Relaxed structures from a DFT study of interstitial O near the interface of Al2O3 on Si(001)

They can include metastable forms and reference structures, such as a clean host or a free molecule. Learned potentials proposed many of the starting structures, and made any amorphous part.

A periodic cell (Al54H4O94Si104, charge +1, net moment 1 μB), relaxed in r2SCAN:
256
Lattice="10.8885 0 0 0 10.8885 0 0.0498 0.3116 31.9149" pbc="T T T"
O 1.473 4.197 0.004
O 4.066 7.068 0.078
Si 8.402 2.559 0.525
Si 0.266 5.253 0.496
Si 5.129 5.894 0.515
Si 6.037 10.403 0.467
Si 7.762 8.733 0.616
Si 10.721 0.415 0.657
Si 2.59 3.15 0.665
Si 3.07 8.226 0.681
Si 6.916 1.306 1.808
Si 1.414 6.907 1.756
Si 6.83 6.947 1.823
Si 1.457 1.521 1.937
Si 9.592 4.141 1.862
Si 9.517 9.671 1.859
Si 4.123 4.311 1.96
Si 4.345 9.646 1.965
Si 5.576 2.817 3.091
Si 0.051 8.24 3.099
Si 2.877 0.119 3.189
Si 8.23 5.565 3.152
Si 8.245 0.121 3.336
Si 0.035 2.828 3.304
Si 2.72 5.623 3.295
Si 5.568 8.243 3.355
Si 1.459 9.565 4.438
Si 4.239 1.503 4.513
Si 6.885 4.184 4.53
Si 9.584 6.933 4.547
Si 1.396 4.212 4.64
Si 4.129 6.922 4.645
Si 9.613 1.479 4.681
Si 6.914 9.623 4.681
Si 0.127 10.872 5.829
Si 2.879 2.835 5.864
Si 5.508 5.533 5.938
Si 5.527 0.14 5.962
Si 8.226 2.877 5.99
Si 0.03 5.59 5.982
Si 2.772 8.3 5.95
Si 8.272 8.274 6.006
Si 1.628 1.262 7.067
Si 6.85 1.524 7.341
Si 4.125 4.214 7.309
Si 1.395 6.97 7.325
Si 6.815 6.955 7.312
Si 4.15 9.65 7.303
Si 9.628 9.681 7.321
Si 9.444 4.366 7.367
O 0.533 2.146 7.862
Si 8.246 0.173 8.689
Si 5.475 2.887 8.695
Si 2.758 5.589 8.675
Si 8.121 5.674 8.746
Si 0.051 8.329 8.707
Si 5.481 8.311 8.685
Si 2.819 10.969 8.684
Si 10.658 3.105 8.908
Si 4.094 1.532 10.017
Si 6.853 9.701 10.026
Si 1.365 4.324 10.101
Si 6.798 4.258 10.081
Si 4.101 6.961 10.055
Si 9.535 7.027 10.06
Si 1.369 9.708 10.072
Si 9.448 1.557 10.189
Si 5.491 0.205 11.368
Si 2.707 2.866 11.387
Si 10.887 5.682 11.43
Si 2.725 8.321 11.424
Si 10.887 0.175 11.478
Si 8.076 2.898 11.525
Si 5.484 5.635 11.461
Si 8.184 8.36 11.455
Si 4.115 4.193 12.705
Si 9.495 4.324 12.737
Si 4.151 9.712 12.671
Si 1.37 1.544 12.812
Si 1.344 6.991 12.816
Si 6.748 1.508 12.883
Si 6.87 6.989 12.855
Si 9.491 9.72 12.863
Si 2.775 5.544 14.03
Si 10.806 2.962 14.077
Si 5.497 8.449 14.116
Si 2.822 11.013 14.075
Si 5.382 2.888 14.22
Si 10.841 8.318 14.207
Si 8.108 0.174 14.298
Si 8.229 5.597 14.261
Si 4.122 6.991 15.259
Si 1.41 4.201 15.382
Si 1.402 9.711 15.392
Si 9.457 1.679 15.532
Si 4.052 1.482 15.59
Si 6.784 4.216 15.563
Si 9.564 6.963 15.701
Si 6.733 9.704 15.732
Si 0.404 0.621 16.456
Si 2.114 2.292 16.609
Si 2.649 8.164 16.636
Si 5.641 5.929 16.675
Si 0.492 5.822 16.782
Si 5.558 0.447 17.133
Si 7.919 2.743 17.073
O 1.547 7.04 17.149
Si 7.943 8.116 17.054
O 6.818 6.924 17.292
O 6.931 1.4 17.527
H 4.835 5.402 17.791
O 3.593 8.729 17.8
H 0.069 0.312 17.87
O 0.422 5.05 18.216
O 2.19 2.366 18.263
O 8.5 8.771 18.407
O 8.277 3.367 18.489
O 5.166 0.378 18.76
Al 1.605 0.862 19.32
Al 1.044 3.64 19.278
O 1.496 10.04 19.264
Al 7.008 0.886 19.445
Al 3.745 8.269 19.464
O 8.769 0.617 19.614
O 2.49 4.68 19.608
O 5.446 7.629 19.587
O 0.325 2.059 19.685
O 5.413 4.713 19.821
Al 1.163 6.06 19.781
O 7.923 5.626 19.869
Al 6.26 6.166 20.041
O 2.253 7.485 19.994
Al 8.641 9.64 19.956
O 10.695 7.221 20.1
Al 7.629 3.789 20.174
O 6.574 2.308 20.326
O 6.898 10.161 20.33
Al 0.862 8.796 20.357
Al 4.421 0.199 20.458
O 2.88 1.049 20.539
Al 9.822 1.603 20.645
Al 3.905 4.436 20.583
O 0.257 4.695 20.581
Al 9.132 6.631 20.721
O 4.282 9.389 20.724
O 10.179 9.645 20.804
Al 6.03 8.697 20.998
O 8.094 8.115 21.097
O 9.07 3.136 21.176
O 4.135 3.041 21.632
O 6.104 6.649 21.782
O 5.234 0.732 21.941
O 10.625 0.937 22.048
O 3.414 5.51 22.004
Al 2.801 1.934 22.076
Al 5.85 2.506 22.081
O 6.93 4.07 22.057
O 1.391 9.225 22.109
Al 10.455 4.433 22.169
O 9.091 5.688 22.247
O 1.516 3.146 22.364
Al 10.649 10.041 22.523
Al 4.659 6.474 22.761
O 6.233 9.143 22.756
O 7.376 1.674 22.908
Al 8.219 8.451 22.904
Al 6.682 10.935 22.923
Al 8.332 3.123 22.985
Al 2.185 4.66 22.985
O 0.731 5.619 23.06
Al 7.235 5.58 23.113
O 10.01 8.309 23.18
O 8.372 10.226 23.25
O 2.174 0.918 23.347
O 3.993 7.969 23.272
Al 2.442 8.782 23.411
Al 0.421 1.796 23.539
O 10.076 3.168 23.465
O 5.304 2.732 23.967
O 5.5 5.57 23.984
Al 10.916 7.001 23.958
O 7.666 7.151 23.965
O 10.76 10.83 24.247
O 7.956 4.348 24.317
Al 4.996 9.185 24.288
O 3.008 4.12 24.421
O 5.763 10.831 24.518
O 1.479 7.854 24.576
Al 4.767 4.206 24.712
O 3.228 9.783 24.706
Al 9.146 10.492 24.843
Al 2.172 0.45 25.097
Al 5.094 1.426 25.095
O 1.05 2.056 25.316
O 10.261 6.159 25.361
Al 8.882 5.06 25.598
O 3.467 1.582 25.71
Al 7.41 7.679 25.657
O 5.721 8.287 25.652
O 8.562 9.053 25.699
Al 2.326 3.168 25.858
O 8.588 0.623 26.188
Al 2.01 8.431 26.207
O 7.729 6.092 26.447
O 1.454 10.214 26.427
O 4.503 4.345 26.487
O 1.862 4.918 26.532
O 5.897 2.026 26.561
O 9.886 4.221 26.812
O 3.481 7.435 26.76
Al 0.295 5.737 26.914
Al 3.397 5.701 27.065
Al 7.374 1.371 27.172
O 0.813 7.514 27.186
Al 5.194 8.103 27.419
Al 8.245 9.747 27.368
O 2.743 2.896 27.737
Al 4.738 2.861 27.672
O 7.269 8.282 27.681
Al 0.423 10.853 27.73
Al 9.692 2.967 27.986
O 9.955 9.714 27.962
O 7.981 2.642 28.177
Al 7.629 6.581 28.173
O 7.065 10.883 28.204
O 10.636 1.509 28.329
O 5.67 6.54 28.268
O 4.689 9.419 28.38
O 9.453 6.874 28.528
Al 10.657 8.121 28.488
O 0.537 5.215 28.68
O 4.444 1.346 28.762
O 3.33 5.274 28.85
Al 2.716 1.528 28.934
Al 1.924 4.183 28.892
O 1.816 10.923 28.916
O 5.615 3.766 28.951
Al 5.468 10.748 29.104
O 7.975 5.214 29.293
Al 5.018 5.388 29.411
Al 7.296 3.627 29.524
Al 9.828 5.392 29.606
O 9.928 3.5 29.677
O 1.668 2.67 29.898
O 0.584 8.555 29.895
Al 10.871 2.056 30.164
Al 1.43 9.92 30.356
O 5.732 10.909 30.822
O 0.419 0.404 31.015
O 5.557 5.518 31.029
O 7.558 3.145 31.146
O 10.305 5.987 31.161
H 8.242 8.661 31.152
H 3.468 2.833 31.514
O 2.654 9.6 31.482
O 9.819 1.968 31.868

A periodic cell (Al54H4O94Si104, charge -2), relaxed in r2SCAN:
256
Lattice="10.8885 0 0 0 10.8885 0 0.0498 0.3116 31.9149" pbc="T T T"
O 4.014 7.063 0.05
Si 0.241 5.3 0.506
Si 5.108 5.922 0.517
Si 6.016 10.445 0.49
Si 8.383 2.593 0.567
Si 7.753 8.786 0.621
Si 10.711 0.449 0.71
Si 2.564 3.207 0.661
Si 3.052 8.248 0.675
Si 1.378 6.98 1.771
Si 6.804 6.988 1.792
Si 6.879 1.345 1.852
Si 9.615 4.145 1.892
Si 9.494 9.715 1.899
Si 1.428 1.594 1.957
Si 4.106 4.345 1.961
Si 4.321 9.669 1.97
Si 8.177 5.577 3.098
Si 2.836 0.153 3.184
Si 5.503 2.836 3.156
Si 0.025 8.309 3.172
Si 2.719 5.693 3.258
Si 8.227 0.165 3.374
Si 0.141 2.978 3.403
Si 5.574 8.282 3.352
Si 6.854 4.221 4.537
Si 9.44 6.99 4.502
Si 1.419 9.691 4.532
Si 4.158 1.49 4.586
Si 9.626 1.555 4.642
Si 4.125 6.99 4.636
Si 6.881 9.665 4.705
Si 1.555 4.509 4.923
Si 0.059 0.125 5.949
Si 5.478 5.556 5.94
Si 10.659 5.641 5.935
Si 5.487 0.142 5.996
Si 2.802 2.793 5.972
Si 8.185 2.861 5.958
Si 8.22 8.307 6.018
Si 2.754 8.369 5.953
O 2.386 5.483 6.135
Si 1.554 6.697 7.112
Si 1.42 1.465 7.331
Si 6.872 1.486 7.346
Si 4.128 4.204 7.333
Si 6.842 6.907 7.329
Si 9.664 9.614 7.346
Si 4.102 9.681 7.347
Si 9.487 4.222 7.351
Si 0.198 8.219 8.601
Si 2.752 0.124 8.733
Si 8.275 0.111 8.666
Si 0.049 2.87 8.664
Si 5.522 2.874 8.684
Si 8.199 5.592 8.74
Si 5.479 8.291 8.686
Si 2.832 5.571 8.763
Si 4.145 1.508 10.026
Si 1.418 4.217 10.05
Si 9.623 7.004 10.002
Si 6.884 9.653 10.025
Si 9.592 1.499 10.071
Si 6.857 4.215 10.089
Si 4.162 6.937 10.118
Si 1.377 9.634 10.075
Si 5.536 0.165 11.358
Si 2.757 2.826 11.392
Si 8.202 2.848 11.443
Si 0.048 5.612 11.362
Si 2.765 8.299 11.432
Si 8.239 8.3 11.416
Si 0.05 0.129 11.466
Si 5.56 5.601 11.473
Si 4.165 4.167 12.703
Si 9.561 4.284 12.716
Si 4.197 9.682 12.681
Si 1.417 1.501 12.818
Si 6.846 1.472 12.835
Si 1.389 6.923 12.784
Si 9.529 9.674 12.842
Si 6.936 6.957 12.862
Si 2.827 5.513 14.017
Si 10.86 2.933 14.067
Si 5.543 8.408 14.104
Si 2.868 10.979 14.074
Si 5.461 2.85 14.169
Si 8.293 5.56 14.242
Si 10.883 8.269 14.168
Si 8.162 11.024 14.282
Si 4.159 6.965 15.27
Si 1.45 4.188 15.378
Si 1.443 9.66 15.379
Si 9.508 1.65 15.535
Si 6.835 4.186 15.545
Si 4.109 1.466 15.57
Si 9.606 6.939 15.7
Si 6.773 9.669 15.727
Si 0.48 0.604 16.421
Si 2.172 2.285 16.579
Si 2.677 8.127 16.627
Si 5.692 5.893 16.654
Si 0.525 5.801 16.766
Si 7.972 8.087 17.044
Si 5.591 0.418 17.099
Si 7.958 2.72 17.052
O 1.589 7.001 17.203
O 6.849 6.891 17.33
O 6.963 1.374 17.533
H 4.893 5.354 17.773
O 3.59 8.721 17.814
H 0.18 0.331 17.86
O 0.423 5.034 18.22
O 2.197 2.357 18.253
O 8.508 8.738 18.425
O 8.28 3.336 18.494
O 5.189 0.371 18.751
Al 1.068 3.623 19.246
Al 1.602 0.849 19.275
O 1.504 10.021 19.307
Al 7.012 0.885 19.412
Al 3.723 8.271 19.467
O 8.775 0.606 19.619
O 2.509 4.673 19.593
O 5.425 7.62 19.616
O 0.338 2.054 19.691
Al 1.161 6.047 19.742
O 5.432 4.69 19.842
O 7.923 5.613 19.871
Al 8.64 9.634 19.946
Al 6.261 6.16 20.027
O 2.248 7.47 20.028
Al 7.619 3.775 20.15
O 10.69 7.205 20.103
O 6.576 2.288 20.334
O 6.903 10.165 20.343
Al 4.427 0.206 20.425
Al 0.856 8.776 20.371
O 2.88 1.047 20.516
Al 9.826 1.604 20.633
Al 3.909 4.424 20.577
O 0.29 4.678 20.587
Al 9.121 6.632 20.712
O 4.276 9.399 20.721
O 10.166 9.622 20.82
Al 6.018 8.71 20.987
O 8.077 8.103 21.105
O 9.067 3.136 21.173
O 4.129 3.031 21.635
O 6.105 6.612 21.79
O 5.218 0.728 21.938
O 10.611 0.931 22.049
O 3.408 5.492 22.006
Al 2.804 1.904 22.065
Al 5.845 2.496 22.078
O 6.925 4.052 22.066
Al 10.438 4.431 22.149
O 1.374 9.213 22.128
O 9.086 5.689 22.242
O 1.515 3.111 22.377
Al 10.636 10.036 22.528
Al 4.651 6.461 22.758
O 6.21 9.133 22.755
O 7.366 1.664 22.917
Al 8.208 8.439 22.904
Al 6.664 10.927 22.914
Al 8.324 3.115 22.979
Al 2.173 4.638 22.977
O 0.721 5.6 23.07
Al 7.219 5.571 23.106
O 9.996 8.298 23.193
O 8.352 10.215 23.249
O 2.175 0.894 23.348
O 3.977 7.957 23.272
Al 2.427 8.77 23.422
Al 0.424 1.805 23.523
O 10.068 3.167 23.455
O 5.293 2.723 23.977
O 5.482 5.561 23.993
Al 10.904 6.985 23.962
O 7.649 7.144 23.968
O 7.949 4.343 24.315
Al 4.979 9.177 24.286
O 10.739 10.825 24.25
O 2.995 4.1 24.414
O 5.737 10.827 24.513
O 1.463 7.842 24.584
Al 4.745 4.197 24.718
O 3.21 9.766 24.724
Al 9.121 10.498 24.843
Al 2.152 0.452 25.107
Al 5.075 1.421 25.108
O 1.042 2.06 25.304
O 10.236 6.158 25.366
Al 8.865 5.053 25.604
O 5.699 8.277 25.65
O 3.448 1.579 25.729
Al 7.39 7.673 25.66
O 8.527 9.059 25.694
Al 2.302 3.183 25.876
O 8.55 0.635 26.174
Al 1.991 8.433 26.214
O 7.702 6.082 26.443
O 1.428 10.216 26.434
O 4.465 4.338 26.491
O 1.835 4.943 26.483
O 5.874 2.029 26.572
O 9.869 4.21 26.813
O 3.458 7.431 26.77
Al 0.277 5.734 26.922
Al 3.355 5.694 27.079
Al 7.354 1.38 27.185
O 0.791 7.515 27.183
Al 5.169 8.098 27.421
Al 8.212 9.746 27.369
Al 4.704 2.86 27.688
O 7.251 8.272 27.673
O 2.701 2.921 27.765
Al 0.4 10.847 27.758
O 9.922 9.708 27.943
Al 9.674 2.968 28.006
O 7.958 2.651 28.188
Al 7.607 6.571 28.173
O 7.041 10.882 28.2
O 10.595 1.498 28.341
O 5.644 6.534 28.257
O 4.683 9.43 28.363
O 9.439 6.859 28.499
Al 10.629 8.121 28.483
O 0.53 5.216 28.677
O 4.407 1.347 28.759
O 3.301 5.281 28.864
O 1.792 10.928 28.924
Al 2.678 1.537 28.958
O 5.588 3.774 28.952
Al 1.897 4.192 29.013
Al 5.442 10.755 29.126
O 7.957 5.213 29.287
Al 4.994 5.4 29.425
Al 7.267 3.633 29.551
Al 9.81 5.395 29.62
O 9.919 3.513 29.679
O 1.621 2.651 29.925
O 0.559 8.586 29.869
Al 10.816 2.05 30.22
Al 1.397 9.939 30.387
O 5.723 10.946 30.824
O 0.381 0.405 31.034
O 5.558 5.553 31.018
O 10.294 6.028 31.143
H 8.237 8.757 31.14
O 7.552 3.148 31.154
O 2.678 9.605 31.429
H 3.441 2.917 31.484
O 9.791 1.98 31.864
O 1.52 4.582 31.861

A periodic cell (Al54H4O94Si104), relaxed in r2SCAN:
256
Lattice="10.8885 0 0 0 10.8885 0 0.0498 0.3116 31.9149" pbc="T T T"
O 4.043 7.035 0.069
Si 8.392 2.555 0.528
Si 0.287 5.275 0.491
Si 5.13 5.884 0.514
Si 6.03 10.403 0.47
Si 7.759 8.738 0.619
Si 10.714 0.414 0.667
Si 2.598 3.168 0.662
Si 3.068 8.21 0.678
Si 6.895 1.305 1.814
Si 9.626 4.136 1.826
Si 1.407 6.939 1.795
Si 6.824 6.95 1.819
Si 1.454 1.535 1.932
Si 9.514 9.67 1.871
Si 4.13 4.311 1.968
Si 4.339 9.624 1.957
Si 5.549 2.802 3.114
Si 8.28 5.576 3.088
Si 2.857 0.091 3.166
Si 0.057 8.291 3.166
Si 8.226 0.112 3.336
Si 0.042 2.846 3.312
Si 2.733 5.634 3.297
Si 5.551 8.233 3.364
Si 6.967 4.175 4.435
Si 4.187 1.446 4.513
Si 1.448 9.645 4.542
Si 1.42 4.233 4.648
Si 9.583 6.929 4.554
Si 9.6 1.477 4.662
Si 4.126 6.912 4.68
Si 6.897 9.609 4.689
Si 5.635 5.505 5.813
Si 2.808 2.758 5.863
Si 0.094 0.11 5.956
Si 5.502 0.122 5.969
Si 8.229 2.869 5.953
Si 0.043 5.604 5.99
Si 2.757 8.304 5.998
Si 8.252 8.257 6.008
Si 4.364 4.011 7.058
Si 1.427 1.5 7.323
Si 6.872 1.493 7.322
Si 9.557 4.244 7.336
Si 6.836 6.896 7.322
Si 4.108 9.679 7.342
Si 9.566 9.704 7.326
Si 1.27 7.087 7.38
O 3.438 5.117 7.787
Si 2.748 0.142 8.71
Si 8.219 0.155 8.69
Si 5.525 2.832 8.682
Si 0.035 2.876 8.683
Si 8.202 5.591 8.712
Si 5.458 8.291 8.686
Si 10.849 8.417 8.748
Si 2.532 5.851 8.902
Si 4.098 1.531 10.029
Si 6.836 9.675 10.034
Si 9.552 1.531 10.085
Si 6.82 4.25 10.061
Si 1.315 4.26 10.107
Si 9.522 7.005 10.069
Si 1.365 9.719 10.116
Si 4.092 7.043 10.172
Si 5.493 0.198 11.367
Si 2.724 2.876 11.391
Si 8.149 2.884 11.444
Si 10.859 5.648 11.429
Si 10.888 0.177 11.493
Si 5.499 5.63 11.451
Si 8.171 8.34 11.456
Si 2.718 8.379 11.5
Si 4.135 4.195 12.71
Si 4.157 9.751 12.722
Si 6.808 1.5 12.842
Si 1.379 1.554 12.825
Si 9.479 4.316 12.752
Si 1.344 6.963 12.815
Si 6.866 6.983 12.873
Si 9.494 9.7 12.864
Si 2.792 5.54 14.022
Si 2.823 0.15 14.101
Si 10.813 2.972 14.075
Si 5.494 8.446 14.12
Si 5.425 2.878 14.18
Si 10.842 8.302 14.2
Si 8.124 0.165 14.29
Si 8.221 5.593 14.268
Si 4.113 6.996 15.274
Si 1.415 4.215 15.383
Si 1.406 9.703 15.397
Si 9.472 1.679 15.535
Si 4.079 1.504 15.592
Si 6.781 4.21 15.571
Si 9.564 6.958 15.713
Si 6.74 9.696 15.735
Si 0.431 0.633 16.442
Si 2.136 2.309 16.593
Si 2.643 8.161 16.638
Si 5.638 5.924 16.669
Si 0.492 5.825 16.78
Si 7.94 8.11 17.05
Si 5.57 0.443 17.114
Si 7.928 2.742 17.061
O 1.541 7.042 17.187
O 6.814 6.915 17.311
O 6.947 1.391 17.528
H 4.828 5.404 17.788
O 3.585 8.733 17.807
H 0.115 0.346 17.87
O 0.418 5.047 18.22
O 2.187 2.373 18.256
O 8.49 8.763 18.416
O 8.272 3.359 18.489
O 5.178 0.377 18.752
Al 1.603 0.863 19.297
Al 1.059 3.638 19.263
O 1.494 10.038 19.279
Al 7.012 0.891 19.424
Al 3.735 8.276 19.464
O 8.774 0.617 19.614
O 2.505 4.685 19.592
O 5.436 7.631 19.601
O 0.333 2.064 19.692
O 5.434 4.703 19.827
Al 1.165 6.06 19.759
O 7.926 5.628 19.865
Al 6.264 6.171 20.029
O 2.251 7.485 20.01
Al 8.64 9.645 19.951
O 10.693 7.217 20.097
Al 7.617 3.79 20.159
O 6.574 2.3 20.329
O 6.9 10.174 20.342
Al 4.428 0.207 20.438
Al 0.859 8.791 20.358
O 2.884 1.052 20.521
Al 9.823 1.61 20.638
Al 3.913 4.434 20.571
O 0.287 4.69 20.589
Al 9.127 6.641 20.711
O 4.28 9.399 20.723
O 10.172 9.637 20.81
Al 6.025 8.709 20.991
O 8.085 8.117 21.098
O 9.068 3.145 21.171
O 4.136 3.042 21.628
O 6.109 6.632 21.783
O 5.221 0.735 21.942
O 10.615 0.938 22.049
O 3.414 5.503 22
Al 2.815 1.916 22.068
Al 5.85 2.504 22.075
O 6.929 4.064 22.06
O 1.385 9.222 22.114
Al 10.441 4.441 22.154
O 9.088 5.698 22.24
O 1.525 3.121 22.377
Al 10.648 10.041 22.521
Al 4.658 6.47 22.753
O 6.224 9.14 22.754
O 7.372 1.671 22.91
Al 8.216 8.449 22.9
Al 6.675 10.933 22.915
Al 8.329 3.122 22.978
Al 2.181 4.649 22.973
O 0.727 5.609 23.063
Al 7.229 5.58 23.103
O 10.005 8.307 23.184
O 2.184 0.9 23.342
O 3.99 7.966 23.268
O 8.363 10.223 23.254
Al 2.438 8.776 23.409
Al 0.431 1.811 23.518
O 10.074 3.174 23.455
O 5.3 2.731 23.968
O 5.494 5.573 23.986
Al 10.913 6.995 23.953
O 7.662 7.15 23.964
O 10.761 10.823 24.248
O 7.955 4.349 24.313
Al 4.992 9.179 24.285
O 3.004 4.12 24.416
O 5.75 10.829 24.513
O 1.476 7.845 24.574
Al 4.761 4.207 24.707
O 3.217 9.765 24.724
Al 9.146 10.49 24.841
Al 2.16 0.449 25.094
Al 5.087 1.424 25.093
O 1.049 2.06 25.303
O 10.256 6.16 25.36
Al 8.879 5.059 25.595
O 3.46 1.58 25.712
Al 7.409 7.677 25.653
O 5.72 8.286 25.652
O 8.559 9.052 25.701
Al 2.321 3.171 25.854
O 8.581 0.62 26.186
Al 2.015 8.437 26.197
O 7.726 6.091 26.447
O 1.446 10.218 26.431
O 4.495 4.342 26.484
O 1.857 4.922 26.52
O 5.893 2.023 26.561
O 9.883 4.219 26.811
O 3.481 7.433 26.76
Al 0.294 5.74 26.909
Al 3.389 5.699 27.062
Al 7.371 1.374 27.172
O 0.815 7.517 27.179
Al 5.192 8.102 27.418
Al 8.239 9.749 27.366
O 2.733 2.9 27.741
Al 4.732 2.86 27.67
O 7.268 8.283 27.684
Al 0.419 10.853 27.737
Al 9.691 2.972 27.992
O 9.948 9.715 27.959
O 7.98 2.645 28.178
Al 7.629 6.581 28.173
O 7.061 10.886 28.204
O 10.629 1.509 28.334
O 5.669 6.54 28.269
O 4.688 9.421 28.374
O 9.456 6.872 28.519
Al 10.655 8.123 28.478
O 0.538 5.214 28.674
O 4.438 1.347 28.762
O 3.327 5.275 28.849
Al 2.71 1.531 28.938
O 5.612 3.768 28.944
Al 1.921 4.184 28.912
O 1.812 10.926 28.92
Al 5.464 10.749 29.105
O 7.978 5.216 29.295
Al 5.015 5.39 29.411
Al 7.292 3.631 29.526
Al 9.832 5.397 29.609
O 9.931 3.505 29.682
O 1.66 2.668 29.906
O 0.579 8.563 29.883
Al 10.862 2.052 30.175
Al 1.428 9.92 30.361
O 5.726 10.908 30.821
O 0.421 0.402 31.024
O 5.564 5.512 31.024
O 7.552 3.14 31.142
O 10.331 6.011 31.149
H 8.232 8.663 31.153
H 3.475 2.851 31.509
O 2.659 9.581 31.469
O 9.801 1.952 31.858
O 1.564 4.555 31.899
